## rubidium bisulfide (RbHS) (space group P21/m), (010) face, 20.2 Å slab
HSE06 hybrid DFT results
computed direct band gap: 3.953 eV